gaseous Bi(OMe)2, name: dimethoxobismuth; ωB97M-V//ωB97X-D3(BJ); Bi 6p character of the orbital vacated on vertical ionization: 85 %; O 2p character of the orbital vacated on vertical ionization: 11 %; RMS radius of the vertically ionized orbital: 1.8 Å